DFT results

a-InGaZnO4 (low density, 4.75 g/cc), Zn atom (neighbours O at 1.89, 1.93 and 2.01 Å; H at 1.72 Å; nearest metal Ga at 2.90 Å; 1.72 Å from the defect) at interstitial H (charge -1; as H on metal; nearest metals Zn at 1.7 Å, In at 2.2 Å, In at 2.2 Å, Ga at 2.9 Å and In at 3.3 Å) | r2SCAN (remark: not checked against measurements; a learned potential made the glass; usually not the lowest form at this charge; includes a lasting rearrangement of the glass; without the cell's charged background, about 0.2 eV higher per unit of positive charge; with the core hole its sign may differ) | initial-state Zn 1s binding-energy shift (relative to its element's mean in the defect-free film): -0.20 eV | initial-state Zn 1s binding-energy shift (relative to the same atom without the defect): -0.38 eV
gas-phase reaction IrCl(cod) + NH3 → Ir(NH2)(cod) + HCl, cod: 1,5-cyclooctadiene | ωB97M-V//PBE0-D3(BJ) (remark: not checked against measurements; a species has a lower, rearranged form) | reaction enthalpy at 298 K: 112.3 kJ/mol | Gibbs energy of reaction at 298 K and 1 bar: 113 kJ/mol | Gibbs energy of reaction at 500 K and 1 bar: 113 kJ/mol | Gibbs energy of reaction at 700 K and 1 bar: 112 kJ/mol
COOH adsorbed on a (0001) ruthenium surface already carrying 1.9 ethylcyclopentadienyl ligands per square nanometer, cell cross-section 1.59 nm^2 | optB88-vdW//rev-vdW-DF2 (remark: the same calculation in rev-vdW-DF2 missed its lab check on clean surfaces; the clean surface's cell may differ in width) | change in adsorption energy from the clean surface (positive if weaker): -0.03 eV
gaseous Rh(C2H4)2(CH3O) | ωB97X-D3(BJ) | dipole moment: 2.03 D